Calculations on the N(CH₃)₂ dissociation step Mo((CH₃)₃CN)2(N(CH₃)₂)2* → Mo((CH₃)₃CN)2(N(CH₃)₂)* + N(CH₃)₂* on Mo(110), CO precoverage 9.1 nm⁻² (1.75 nm² surface supercell) with harmonic transition-state theory on RPBE//rev-vdW-DF2 (remark: any barrier to entering the layer is left out; may be too fast, as any rise to the separated fragments isn't counted) yield a log10 of the reactive uptake coefficient at 300 °C, excluding site blocking by the layer of -26.3.